Simulation summary

1. amorphous In-Ga-Zn oxide (In:Ga:Zn = 1:4:1), Ga atom (bonded to 4 O; 3.75 Å from the defect) at interstitial H (charge +1; as a hydroxyl; nearest metals Ga at 2.4 Å, Zn at 2.5 Å, In at 2.6 Å, In at 2.8 Å and Zn at 3.4 Å): LAK on r²SCAN geometries (remark: such values missed their lab check; a learned potential made the glass; the sign means little, as η is near 1) C_Q (e²qQ/h) of ⁷¹Ga -16.8 MHz